Computed values

According to HSEsol, Zr₃Ti₃FeSe₂ [P31m] has a calculated E_gap of 0.00 eV.

According to DFT-HSE06, the (110) surface of Ti3MoRu2 [P4/mmm] (8.7 Å film) has a calculated E_gap of 0.00 eV.